With r²SCAN, we obtain for an In atom (bonded to 5 O; 3.51 Å from the defect) at an O vacancy holding two H (charge +2; as one H on metal and a hydroxyl; the missing O was bonded to 2 In, 1 Ga and 1 Zn; nearest metals Ga at 1.9 Å, Zn at 2.4 Å, In at 2.7 Å, In at 3.0 Å and In at 3.7 Å) in amorphous In-Ga-Zn oxide (In:Ga:Zn = 3:2:1) (remark: such values missed their lab check, which had only other elements; a learned potential made the glass) a ¹¹⁵In NMR quadrupolar coupling parameter C_Q of 198 MHz and an electric field gradient asymmetry parameter of 0.39.
With ωB97M-V/C-PCM//B3LYP-D4, we obtain for the reaction HBr + S(GeH₃)(GeH₂OH) → GeH₂Br(OH) + SH(GeH₃) in aqueous solution (undissociated species, c = 1 mol/L, pure H2O as implicit solvent only) (remark: checked against only a few measurements) a Gibbs free energy change for the reaction at 25 °C of -35.1 kJ mol⁻¹.
With rev-vdW-DF2, we obtain for the CH₃CC_ad → CH₃C_ad + Cad step on the Ru/Si-terminated RuSi(110) slab (CsCl-type lattice) (remark: a much lower path may exist) a carbon–carbon distance in the transition structure (bond being broken) of 1.95 Å, a TS imaginary mode frequency with a frozen slab (absolute value) of 260 cm-1, a q_ads(TS), net Bader charge of -2.28 e and a zero-point energy correction to the forward activation energy of -0.06 eV.
Calculations on a regular O atom near the interface of amorphous HfO2 on amorphous In3GaZn2O8 (3.4 Å into the amorphous HfO2 from interface 2, total charge +1, reaction: O-H → H on another O, sought towards the channel's middle) with HISS (remark: one path at one site in one model; not checked against measurements) yield a forward reaction barrier of 0.29 eV.